Simulation summary

With DFT-r2SCAN, we obtain for a Ge-for-Y substitution (GeY) in C-type yttrium(III) oxide (energetically preferred configuration in each charge state) (remark: not checked against measurements) a lowest eigenvalue of the elastic dipole tensor in charge state -1, with the Fermi level at the VBM (positive for lattice expansion) of 2.7 eV, an intermediate principal double-force moment of the defect (elastic dipole, positive = expansive), charge -1, Fermi level at the top of the valence band of 5.3 eV and a highest principal component of the elastic dipole tensor, P_max (charge state -1, Fermi level at the valence band maximum, positive for expansion of the host) of 7.5 eV.

Calculations on the gas-phase dissociative electron attachment e⁻ + Hdmae → CH2NMe2 + CH2OH⁻ (parent molecule: 2-dimethylaminoethanol) with PBE0-D3(BJ)//ωB97X-D3(BJ) (remark: not checked against measurements) yield a reaction threshold energy from thermochemistry at 0 K of 3.62 eV.

With DFT-r2SCAN, we obtain for a Zn atom (neighbours O at 1.95, 1.98, 2.06 and 2.17 Å; nearest metal Zn at 2.72 Å; 2.54 Å from the defect) at an O vacancy (charge +2; the missing O was bonded to 3 In and 1 Zn; nearest metals Zn at 2.5 Å, In at 2.6 Å, In at 2.7 Å, In at 2.7 Å and In at 3.0 Å) in non-crystalline In-Zn oxide of metal composition In:Zn = 5:1 (remark: such values missed their lab check; a learned potential made the glass) a ⁶⁷Zn NQCC (C_Q) of 34.7 MHz and an electric-field-gradient (EFG) asymmetry η of 0.79.

Calculations on a top Ga atom (originally bonded to 3 O) carrying 3 Cl and 1 CO (the surface has 3 H on its O atoms) on unmodified β-Ga2O3(010) surface (surface area of 1.37 nm² per cell) with r2SCAN+rVV10 (remark: a state may be metastable; the surface is metastable, as it has a lower form) yield a Bader charge of the Ga atom of 1.82 e, a Σq_Bader over the ligands of -1.82 e, a displacement of the Ga atom toward the vacuum of 2.04 angstrom, a bond length from the Ga atom to its nearest bonded surface atom of 1.86 angstrom and a number of remaining Ga–surface bonds of 2.